Simulation summary

Crystal  Symmetry  Case  Theory  Remark  Result
monoclinic hafnium oxide  P2$_1$/c, #14  Ca$_{\mathrm{Hf}}$-S$_{\mathrm{O}}$ associate  r²SCAN  -  transition level above valence band (+2/0) 1.15 eV; transition level above valence band (0/-2) 1.89 eV
Si2N2O  Cmc21  N on O's site next to O on N's site  HSE  -  transition level above valence band (+1/0) 1.12 eV; transition level below conduction band (+1/0) 5.48 eV; transition level above valence band (0/-2) 5.02 eV; transition level below conduction band (0/-2) 1.59 eV
tetragonal germanium dioxide  -  H$_{\mathrm{i}}$-H$_{\mathrm{i}}$ associate  r²SCAN  at or just beyond a band edge in HSE06  transition level above valence band (+2/0) 3.03 eV
CdZn3Te4  P-43m  Nd on Cd's site  HSE  4f levels left out  transition level above valence band (+1/0) 1.85 eV; transition level below conduction band (+1/0) 0.19 eV
Sc$_2$O$_2$S (scandium oxysulfide)  P6$_3$/mmc, #194  O$_{\mathrm{i}}$  r2SCAN with HSE06 band edges  further charges may be stable  transition level above valence band (0/-2) 1.32 eV; transition level below conduction band (0/-2) 1.87 eV
gamma-gallium selenide  -  I$_{\mathrm{Se}}$, at (0, 0, 0.29), Wyckoff 3a  r2SCAN+rVV10 with HSE06 band edges  -  transition level above valence band (+1/0) 1.27 eV; transition level below conduction band (+1/0) 0.57 eV; transition level above valence band (0/-1) 1.29 eV; transition level below conduction band (0/-1) 0.56 eV
scheelite-type zirconium germanate  -  N$_{\mathrm{O}}$  HSE  -  transition level above valence band (+1/0) 1.23 eV; transition level below conduction band (+1/0) 4.55 eV; transition level above valence band (0/-1) 2.31 eV; transition level below conduction band (0/-1) 3.47 eV
zircon-type scandium phosphate  -  Al$_{\mathrm{Sc}}$  r2SCAN with HSE06 band edges  further charges may be stable  transition level above valence band (+1/0) 0.77 eV; transition level below conduction band (+1/0) 5.93 eV
In$_4$As$_3$P  Pmm2, #25  O$_{\mathrm{As}}$, 2g site at (0, 0.25, 0.75)  HSE  -  transition level above valence band (+1/0) 0.64 eV; transition level below conduction band (+1/0) 0.00 eV
SrAl$_2$O$_4$ (strontium aluminate)  P6$_3$, #173  V$_{\mathrm{O}}$, 6c lattice site at (0.09, 0.37, 0.51) in reduced coordinates  HSE  further charges may be stable  transition level above valence band (+2/0) 3.51 eV; transition level below conduction band (+2/0) 2.32 eV
MgCd$_3$Te$_4$  P$\bar{4}$3m, #215  H$_{\mathrm{i}}$  r2SCAN+rVV10 with HSE06 band edges  -  transition level above valence band (+1/-1) 1.15 eV; transition level below conduction band (+1/-1) 0.85 eV
Mg$_5$ZnO$_6$  C2/m, #12  Mg$_{\mathrm{i}}$  DD-RSH-CAM  further charges may be stable  transition level above valence band (+2/+1) 6.10 eV; transition level below conduction band (+2/+1) 1.33 eV; transition level above valence band (+1/0) 6.44 eV; transition level below conduction band (+1/0) 1.00 eV